Calculated properties

According to transition-state theory on r2SCAN+rVV10, a lone aluminum adatom at an A step on Al(111) whose edge has bismuth in every second site (remark: this method missed its lab check on barriers; the adatom is metastable, as it's lower once it enters or rearranges the surface; the added element's arrangement is assumed) has a per-path rate constant for hopping along the foot of the step at 25 °C of 5e+08 s⁻¹, a per-path rate constant for hopping along the foot of the step at 100 °C of 3e+09 s⁻¹, a per-path rate constant for hopping along the foot of the step at 250 °C of 2.3e+10 s⁻¹ and a per-path rate constant for hopping along the foot of the step at 400 °C of 7e+10 s⁻¹.
At the r2SCAN on HSE06 geometries level, the Si_Hf-Sn_Hf complex in monoclinic HfO2 (space group P2_1/c, No. 14) (charge +1, spin 1/2, about C1 symmetry, nucleus: O with 1 O at 2.14 Å and 3 Hf at 2.14 to 2.18 Å, with the most spin) (remark: in a test radical the isotropic part was over 25% off the all-electron value) shows an a_iso(¹⁷O) of -105 MHz and an A_dip(¹⁷O) (A∥ = A_iso + 2A_dip) of -92.0 MHz.
At the binary-encounter-Bethe (BEB) theory on G0W0 levels//ωB97X-D3(BJ) level, gaseous TaF5(thf) (name: pentafluoro(tetrahydrofuran)tantalum) (remark: not checked against measurements) shows a total EI cross section (12 eV) of 0.00905 Å², a total EI cross section (15 eV) of 0.604 Å², a total EI cross section (20 eV) of 4.28 Å², a total EI cross section (30 eV) of 11.1 Å², a total EI cross section (50 eV) of 17.9 Å² and a total EI cross section (70 eV) of 20.4 Å².
According to LC-ωPBE-D3(BJ)/SMD//B3LYP-D4, Ge-O bond breaking in the cluster Ge(GeH3)(OH)2-OGeH3, modelling the native oxide of germanium, by HF2⁻ in aqueous solution (1 M etchant, 3 more waters treated explicitly, associative channel) (remark: this method missed its lab check; the change with temperature is unreliable) has a log10(k_Eyring/s⁻¹) per bond at 80 °C with 1 mol/L etchant of 3.8.
According to r2SCAN+rVV10, the reaction Si-Si + CH3OH → Si-OCH3 + H-Si of one molecule with one Si-Si bond in hydrogenated amorphous SiC with 42 atomic percent hydrogen (simulated as Si40C44H60) (at one 2.4 Å bond picked for a low transition state and for a low product, with the attacked Si bonded to 3 C and 1 Si, and the leaving Si to 3 C and 1 Si at angles of 96°, 101° and 118° to the bond, with the molecule beside it, before it reacts) (remark: the glass is a bond-switching model) has a Bader atomic charge Q of the attacked silicon centre of 2.06 e, a Bader charge of the leaving silicon of 2.02 e, a Bader charge of the oxygen from the molecule of -1.16 e and a Bader effective charge of the H atom that undergoes transfer of 0.60 e.
According to r2SCAN+rVV10//rev-vdW-DF2, the reaction AlH3(N(CH3)3)* → AlH3* + N(CH3)3* on Al/Ni-terminated NiAl(110) precovered with 1.2 iPr-dad per nm² (1.64 nm² cell, iPr-dad: 1,4-diisopropyl-1,4-diazabutadiene) (remark: the same calculation in rev-vdW-DF2 missed its lab check on clean surfaces' barriers; the barrier may be too high, as the path starts above the reactants' lowest state; the clean surface's cell may differ in width; the clean surface's value is doubtful) has a transition-state energy relative to that on the clean surface, both referenced to the gas phase of 0.16 eV.
At the r2SCAN+rVV10 level, the reaction Si-O + H2S → Si-SH + H-O of one molecule with one Si-O bond in organosilicate glass (SiCOH) with CH3/Si = 1/3 (Si30C10O55H30 model) (one site chosen for a low-lying TS, d(Si–O) = 1.63 Å, ∠Si–O–Si = 126°, 4 O on the attacked Si, 2 Si on the leaving O) (remark: this method missed its lab check on reaction energies; the glass is a bond-switching model) shows a ΔGr (T = 25 °C, pi = 1 bar for every gas) of 1.18 eV, a ΔGr (T = 400 °C, pi = 1 bar for every gas) of 1.79 eV and a ΔGr (T = 900 °C, pi = 1 bar for every gas) of 2.55 eV.
At the PBEsol level, Al-doped polar orthorhombic Hf0.25Zr0.75O2 (Pca2₁) with Al on 6.25% of cation sites and charge-compensating vacancies on 1.56% of O sites (no applied stress, one SQS realization with cell contents Zr23Hf7Al2O63) (remark: not checked against measurements) shows a unit-cell dimension a of 5.236 Å, a b lattice parameter of 5.025 Å and a unit-cell dimension along the c axis of 5.052 Å.
According to HSE06 on r2SCAN geometries, an O atom (neighbours In at 2.12 Å (which has 5 O), In at 2.21 Å (4 O), In at 2.23 Å (6 O), In at 2.24 Å (6 O); 2.43 Å from the defect) at an O vacancy with one H 3.0 Å away (charge 0; as H on metal; the missing O was bonded to 2 In, 1 Ga and 1 Zn; the metals nearest to the vacant site are In at 2.0 Å, In at 2.1 Å, In at 2.5 Å, Zn at 2.6 Å and Ga at 3.2 Å) in amorphous 3:1:1 indium-gallium-zinc oxide (remark: not checked against measurements; a learned potential made the glass; this form is never the stable one in HSE06) has an isotropic hyperfine interaction constant of the ¹⁷O nucleus of -61.3 MHz, a principal ¹⁷O HFCC (smallest in magnitude) of -48.0 MHz, a ¹⁷O hyperfine principal value (intermediate in magnitude) of -48.1 MHz and a ¹⁷O HFC tensor principal value of greatest magnitude of -87.8 MHz.
According to HSE06 ΔSCF on r2SCAN+rVV10 geometries, a surface Ga atom (bonded to 3 N, and to O of the adsorbate; 0.1 Å below the adsorbate-free surface's top heavy atom; one of 2 alike) beside reacted H2O2 (split into HO2 (on Ga) and H (on N)) on bare GaN(10-10) (coverage 1.01 per nm²) (remark: its lab check passed, but had no case like this; other products may be lower) has a Ga 2p3/2 CLS relative to the substrate component of 0.45 eV.
At the r2SCAN level, the B_Ga-Mg_Ga complex in zinc-blende AsGa (charge -1, Cs symmetry, local vibrational mode: the 2nd highest of 6) shows a kinetic energy distribution (KED) fraction for the B atom in the defect of 0.94, a squared amplitude of the normalised mass-weighted eigenvector on one As atom at a distance of 2.15 Å from the defect B of 0.02 and an angular deviation from ⟨100⟩ of the motion of the boron atom in the defect of 9 deg.
At the PBEsol on HSE06 geometries level, Tc on Al's site in wurtzite AlN (space group P63mc) (charge -2, spin 2, about Cs symmetry, nucleus: Tc with 4 N at 2.13 to 2.28 Å, part of the defect and with the most spin) shows an atomic spin population (Voronoi partitioning) of 2.694 electrons.